Q: What does DFT-PBE give for Hg2SSe in R-3m, #166 (on the lattice of Pb2SSe)?
A: The average nearest-neighbor distance is 3.038 Å and the average distance from the Hg site to its 6 nearest neighbors is 3.057 Å.

Task: estimate the DFT-PBE result for Ba2NbSnO6 in P4/mmm, #123 (at 10 GPa).
Answer: ΔV/V -7.972 %

Q: What does TPSS give for MoW3 in Fm-3m, #225 (remark: doubtful: the k-mesh, or the interpolation on it, may be too coarse)?
A: The mean density of states in a window of roughly ±0.2 eV centred on E_F is 0.501 states/eV per atom and the average Fermi velocity is 5.301 10⁵ m/s.

Task: estimate the vdW-DF-C09 result for cubic Mn3Ga in Fm-3m, #225 (remark: not the ground state).
Answer: total magnetic moment per atom 0.7 μB/atom
Measurements on Mn3Ga (cubic D0_3, Fm-3m) find a saturation moment per atom of 0.133 μB (film, 300 K, on V-buffered MgO, possible atomic disorder).

Q: What does DFT-r2SCAN give for Zn2SiO4 phase II (+1.5% biaxial strain in the (001) plane, other dimensions held)?
A: The electron band mass is 0.35 m0.

Task: estimate the HSE06@PBE result for K3Sb2Cl9 in P321 (+1.5% biaxial strain in the (0001) plane).
Answer: calculated E_g 3.2 eV

Q: What does optB88-vdW give for ScInN2 in P3m1, #156 (remark: doubtful: it includes the strain energy of another functional's geometry)?
A: The ΔE_f is -1.0 eV/atom.

Q: What does DFT-PBEsol give for LaScO3 in P3m1, #156 (at 6 GPa)?
A: The static dielectric constant κ is 21.
Experimentally, LaScO3 (Pnma) at ambient pressure has a static permittivity of 30 (298 K).

Task: estimate the DFT (LDA) result for Zr2CN in R-3m.
Answer: mean density of states in a window of roughly ±0.2 eV centred on E_F 0.262 states/eV per atom and average Fermi velocity 8.002 10⁵ m/s

Task: estimate the PET-OMat-S (machine-learned potential) result for AsSbSeTe2 in Imm2, #44.
Answer: lowest optical-branch frequency at the BZ center (negative for an imaginary mode) -65.03 cm⁻¹

Q: What does DFT-r2SCAN give for Cs2TiPCl in P-6m2, #187?
A: The total magnetic moment per atom is 0.4 μB/atom.

Task: estimate the SCAN result for wurtzite GaN in P63mc.
Answer: calculated smallest direct gap 2.620 eV
Experimentally, it has a band gap of 3.45 eV (wurtzite, 298 K).